* VTa2W3 (P4/mmm): r2SCAN+SOC calculated band gap 0.00 eV
* Sc2PdAg (P4/mmm): r²SCAN lowest optical phonon at the zone centre (negative if imaginary) 86.61 cm⁻¹
* ordered ZnS0.5Se0.5 (R3m): HSE calculated smallest direct gap 2.629 eV
* TaS2 (R-3m), -0.8% biaxial strain in the (0001) plane: rVV10 lowest optical phonon at the zone centre (negative if imaginary) 209.2 cm⁻¹
* SrAg2S2 (I41/amd): WC (remark: doubtful: it includes the strain energy of another functional's geometry) formation energy -0.89 eV per atom
* La10PN (P2/m): HSE formation energy -0.48 eV per atom
* Ga2Te5 (I4/m): GGA-PBEsol formation energy -0.22 eV per atom
* Pb3CdTe4 (C2/m): GGA-PBEsol (remark: doubtful: the gap is so narrow that the bands may be inverted) hole mass (harmonic mean over directions) 0.139 m_e
* Zr4P3N (Pm-3m): GGA-PBEsol transverse speed of sound in a polycrystal 3.783 km/s, elastic Debye temperature 492.3 K
* CuGaGe (F-43m): HSE density of states within about 0.2 eV of the Fermi level 0.267 states/eV per atom, mean Fermi velocity 13.21 10⁵ m/s
* HfSn2GeO8 (Cmm2): GGA-PBEsol electron effective mass 0.27 electron masses
* Ba4SSe3 (Cmmm), +2.4% biaxial strain in the (100) plane: r²SCAN (remark: without LO-TO splitting) highest zone-center phonon 173 cm⁻¹
* YNi4Sn (Cmmm), lattice fixed to that of YNi4Ge: HSE lowest optical phonon at the zone centre (negative if imaginary) 73.23 cm⁻¹
* SiIn (Amm2): GGA-PBEsol formation energy 0.28 eV per atom
* LaPtAl3 (I4mm), lattice fixed to that of SrPtAl3: r²SCAN resistivity from phonons at 300 K (in the basal plane) 24.42 μΩ cm, resistivity from phonons at 300 K (along c) 33.92 μΩ cm, electron-phonon coupling constant λ 0.474, electrons' mean free path at 300 K 6.510 nm
* LiYAuAl (F-43m): LDA (remark: without LO-TO splitting) highest zone-center phonon 342 cm⁻¹